Calculated properties

When CsRbPdBr5Cl in Imm2 is calculated with LDA (remark: doubtful: it includes the strain energy of another functional's geometry), the energy of mixing ΔE_mix (reference states: CsRbPdCl₆ and CsRbPdBr₆, both in space group F4̄3m) is 2.829 meV/atom.